Computed values

With hybrid DFT (HSE06), we obtain for boron at the silicon position complexed with boron at the silicon position in beta-Si₃N₄ (space group No. 176) (charge -1, spin 1/2, about Cs symmetry, nucleus: N with 1 B at 1.60 Å and 2 Si at 1.73 Å, 2.7 Å from the atom with the most spin, mean of 2 alike) an isotropic hyperfine parameter A_iso of ¹⁴N of 3.04 MHz, a nitrogen-14 anisotropic hyperfine parameter (A∥ − a)/2 of 1.01 MHz, a ¹⁴N quadrupole coupling constant e²qQ/h of -2.66 MHz, a quadrupolar asymmetry parameter ηQ of 0.42, a ∫(ρ↑ − ρ↓) dV over the atom's Voronoi cell of 0.015 electrons and a local s-channel spin population (PAW-sphere projection) of 0.001 electrons.